Computed values

Crystal & Space group & Theory & net magnetic moment μ [μB per atom] \\
\hline
cubic rubidium tin triiodide & Pm$\bar{3}$m & DFT (r2SCAN) & 0.00 \\